Simulation summary

| Formula | Space group | System | Method | Result | lab value |
|---|---|---|---|---|---|
| Mg2Si | Pnma | +1.6% uniaxial strain along [001] | r2SCAN | lattice constant a 6.977 Å; lattice constant b 4.166 Å; lattice constant c 8.108 Å; density 2.162 g/cm³; mean distance to the nearest neighbour 2.709 Å; shortest distance from Si to its first shell of neighbours 2.657 Å | unstrained Mg2Si (Fm-3m): density 1.94 g/cm³ (300 K) |
| C34H16 | P21/c | -1.5% biaxial strain in the (001) plane | HSE06+D3 | lattice constant a 11.34 Å; lattice constant b 5.096 Å; lattice constant c 15.96 Å; density 1.529 g/cm³; mean distance to the nearest neighbour 1.197 Å; shortest distance from C to its first shell of neighbours 1.080 Å | - |
| tetragonal titanium oxide (Ti4O5) | I4/m | - | r2SCAN | lattice constant a 6.612 Å; lattice constant c 4.152 Å; density 4.967 g/cm³; mean distance to the nearest neighbour 2.039 Å | a = 6.594 Å (ordered tetragonal superstructure, long annealed at 700 and 400 C) |
| Gd2S3-type Y2O3 | - | 5 GPa | HSE06 | lattice constant a 5.903 Å; lattice constant b 3.281 Å; lattice constant c 12.73 Å; density 6.083 g/cm³; mean distance to the nearest neighbour 2.244 Å; shortest distance from O to its first shell of neighbours 2.207 Å | Y2O3 (cubic, Ia-3) at ambient pressure: density 5.03 g/cm³ (theoretical density) |
| tetragonal Ag2AuAl intermetallic | P4/mmm | - | PBEsol | lattice constant a 2.907 Å; lattice constant c 7.724 Å; density 11.18 g/cm³; mean distance to the nearest neighbour 2.784 Å | - |
| tetragonal titanium nitride (Ti4N5) | I4/m | - | r2SCAN | lattice constant a 6.670 Å; lattice constant c 4.134 Å; density 4.722 g/cm³; mean distance to the nearest neighbour 2.042 Å | - |
| tetragonal titanium chromium nitride (Ti2CrN3) | I4/mmm | -0.75% biaxial strain parallel to (001) | PBEsol | lattice constant a 2.932 Å; lattice constant c 12.47 Å; density 5.877 g/cm³; mean distance to the nearest neighbour 2.030 Å; shortest distance from Ti to its first shell of neighbours 1.989 Å; longest distance from Ti to its first shell of neighbours 2.177 Å | - |
| orthorhombic ordered In0.875Al0.125Sb | Amm2 | - | HSE06 | lattice constant a 9.192 Å; lattice constant b 9.194 Å; lattice constant c 12.97 Å; density 5.467 g/cm³; mean distance to the nearest neighbour 2.781 Å; shortest distance from In to its first shell of neighbours 2.815 Å | - |
| hexagonal ordered InSe0.5S0.5 | P-6m2 | +2% biaxial strain parallel to (0001) | r²SCAN+D3(BJ) | lattice constant a 4.025 Å; lattice constant c 16.39 Å; density 4.919 g/cm³; mean distance to the nearest neighbour 2.602 Å; shortest distance from In to its first shell of neighbours 2.560 Å; longest distance from In to its first shell of neighbours 2.798 Å | - |
| monoclinic tantalum niobium oxide (TaNbO5) | Pm | - | r2SCAN | lattice constant a 3.842 Å; lattice constant b 3.858 Å; lattice constant c 6.798 Å; density 6.067 g/cm³; mean distance to the nearest neighbour 1.925 Å; β of the conventional cell 106.0 ° | - |
| monoclinic I4 In1 O12 Rb1 | C2 | - | r2SCAN | lattice constant a 13.20 Å; lattice constant b 5.555 Å; lattice constant c 9.010 Å; density 4.823 g/cm³; mean distance to the nearest neighbour 1.884 Å; β of the conventional cell 110.4 ° | - |
| tetragonal Hf5AgIn4 intermetallic | P4/mmm | - | r2SCAN | lattice constant a 3.089 Å; lattice constant c 21.84 Å; density 11.63 g/cm³; mean distance to the nearest neighbour 3.054 Å | - |